hexagonal Ti3Co3GaGe2 (P-62m) by r2SCAN meta-GGA → largest atom-resolved magnetic moment 1.40 μB, spontaneous magnetization 0.00 T, absolute spin polarisation at the Fermi level 0.00 %, FM stabilisation energy against the most favourable competing order -10 meV per magnetic atom
hexagonal LaYb2N3 (P63/mmc) by r2SCAN meta-GGA → largest atom-resolved magnetic moment 0.85 μB, spontaneous magnetization 0.00 T, absolute spin polarisation at the Fermi level 0.00 %, FM stabilisation energy against the most favourable competing order -12 meV per magnetic atom
monoclinic Zr5GaBi (P21/m) by r2SCAN meta-GGA (remark: the magnetic order is undecided) → largest atom-resolved magnetic moment 0.16 μB, spontaneous magnetization 0.01 T, absolute spin polarisation at the Fermi level 2 %, FM stabilisation energy against the most favourable competing order 0.0 meV per magnetic atom
monoclinic NiV2Cl6 (C2/m) by r²SCAN+U (remark: the magnetic order is undecided) → largest atom-resolved magnetic moment 2.48 μB, spontaneous magnetization 0.00 T, FM stabilisation energy against the most favourable competing order -28 meV per magnetic atom
Co13Pt3 (Imm2) by r2SCAN meta-GGA → largest atom-resolved magnetic moment 2.04 μB, spontaneous magnetization 1.58 T, absolute spin polarisation at the Fermi level 60 %, FM stabilisation energy against the most favourable competing order 65 meV per magnetic atom
tetragonal Ti3B2 (P4/mbm) by r2SCAN meta-GGA → largest atom-resolved magnetic moment 0.87 μB, spontaneous magnetization 0.00 T, absolute spin polarisation at the Fermi level 0.00 %, FM stabilisation energy against the most favourable competing order -9 meV per magnetic atom
rhombohedral Fe3VO7 (R3) by r²SCAN+U → largest atom-resolved magnetic moment 3.85 μB, spontaneous magnetization 0.00 T, FM stabilisation energy against the most favourable competing order -162 meV per magnetic atom
tetragonal Lu4FeCo3C4 (P42/mmc) by r2SCAN meta-GGA → largest atom-resolved magnetic moment 1.85 μB, spontaneous magnetization 0.00 T, absolute spin polarisation at the Fermi level 0.00 %, FM stabilisation energy against the most favourable competing order -92 meV per magnetic atom
tetragonal Fe3Co2Rh (P4/mmm) by r²SCAN+rVV10 → largest atom-resolved magnetic moment 3.24 μB, spontaneous magnetization 2.27 T, absolute spin polarisation at the Fermi level 51 %, FM stabilisation energy against the most favourable competing order 42 meV per magnetic atom
cubic LiV3Se4 (P-43m) by r2SCAN meta-GGA → largest atom-resolved magnetic moment 2.27 μB, spontaneous magnetization 0.49 T, absolute spin polarisation at the Fermi level 100 %, FM stabilisation energy against the most favourable competing order 84 meV per magnetic atom
Pd2InF7 (P2/m) by r2SCAN meta-GGA → largest atom-resolved magnetic moment 0.76 μB, spontaneous magnetization 0.00 T, absolute spin polarisation at the Fermi level 0.00 %, FM stabilisation energy against the most favourable competing order -5 meV per magnetic atom
monoclinic CrTiO4 (Cc) by HSE06 hybrid DFT → largest atom-resolved magnetic moment 1.72 μB, spontaneous magnetization 0.40 T, FM stabilisation energy against the most favourable competing order 10 meV per magnetic atom
monoclinic Sr2FeAuS4 (Pm) by r2SCAN meta-GGA → largest atom-resolved magnetic moment 3.46 μB, spontaneous magnetization 0.00 T, FM stabilisation energy against the most favourable competing order -208 meV per magnetic atom
trigonal SnV2O6 (P-31m) by r2SCAN meta-GGA → largest atom-resolved magnetic moment 0.77 μB, spontaneous magnetization 0.25 T, absolute spin polarisation at the Fermi level 100 %, FM stabilisation energy against the most favourable competing order 19 meV per magnetic atom
monoclinic NaNi3O6 (C2/m) by r²SCAN+U+rVV10 (remark: the magnetic order is undecided) → largest atom-resolved magnetic moment 0.92 μB, spontaneous magnetization 0.10 T, FM stabilisation energy against the most favourable competing order -0.1 meV per magnetic atom
triclinic CuCoB2O5 (P-1) by r²SCAN+U → largest atom-resolved magnetic moment 2.57 μB, spontaneous magnetization 0.00 T, FM stabilisation energy against the most favourable competing order -12 meV per magnetic atom
cubic Fe8NiRh7 (Pm-3m) by r2SCAN meta-GGA → largest atom-resolved magnetic moment 3.39 μB, spontaneous magnetization 1.89 T, absolute spin polarisation at the Fermi level 83 %, FM stabilisation energy against the most favourable competing order 48 meV per magnetic atom
tetragonal MgMnFeS3 (P4/nmm) by r²SCAN+rVV10 → largest atom-resolved magnetic moment 4.17 μB, spontaneous magnetization 0.00 T, absolute spin polarisation at the Fermi level 0.00 %, FM stabilisation energy against the most favourable competing order -115 meV per magnetic atom
Co4(CN2)N3 (P-4m2) by r2SCAN meta-GGA → largest atom-resolved magnetic moment 1.89 μB, spontaneous magnetization 0.00 T, absolute spin polarisation at the Fermi level 0.00 %
triclinic Ni2WO6 (P-1) by r²SCAN+U → largest atom-resolved magnetic moment 1.59 μB, spontaneous magnetization 0.24 T, absolute spin polarisation at the Fermi level 100 %, FM stabilisation energy against the most favourable competing order 7 meV per magnetic atom
Nb2VO4 (C2/m) by r²SCAN+U (remark: the magnetic order is undecided) → largest atom-resolved magnetic moment 1.55 μB, spontaneous magnetization 0.28 T, absolute spin polarisation at the Fermi level 9 %, FM stabilisation energy against the most favourable competing order 4.1 meV per magnetic atom
triclinic BaZrNbSe5 (P1) by r2SCAN meta-GGA (remark: the magnetic order is undecided) → largest atom-resolved magnetic moment 0.13 μB, spontaneous magnetization 0.01 T, absolute spin polarisation at the Fermi level 14 %
orthorhombic FeCo2Pd2Pt (Amm2) by r2SCAN meta-GGA → largest atom-resolved magnetic moment 3.38 μB, spontaneous magnetization 1.21 T, absolute spin polarisation at the Fermi level 55 %, FM stabilisation energy against the most favourable competing order 56 meV per magnetic atom
cubic Co6NiPt (Fm-3m) by r2SCAN meta-GGA → largest atom-resolved magnetic moment 2.06 μB, spontaneous magnetization 1.61 T, absolute spin polarisation at the Fermi level 61 %, FM stabilisation energy against the most favourable competing order 133.5 meV per magnetic atom